formula & system & theory & distance from central Sc to ligand Cl [Å] & distance between Sc and N [Å] & chlorine–scandium–chlorine angle [degrees] & smallest Cl–Sc–N bond angle [degrees] & maximum Cl-Sc-N angle [degrees] \\
\hline
gaseous ScCl2(NHtBu)⁻ & doublet, anion of: (tert-butylamido)dichloroscandium & ωB97X-D3(BJ) & 2.416 & 2.047 & 126 & 112 & 122 \\
gaseous ScCl2(NEt2)⁻ & doublet, anion of: dichloro(diethylamido)scandium & ωB97X-D3(BJ) & 2.417 & 2.051 & 123 & 115 & 122 \\